{"formula": "NaFeSO₄F", "sg": "P-1", "case": "Se dopant on an O site (Se_{O}) (site 4 of 4), 1 in 16", "xc": "r2SCAN+rVV10", "total spin moment m_s of the cell [Bohr magnetons]": 0.000, "maximum local spin moment [Bohr magnetons]": 3.502}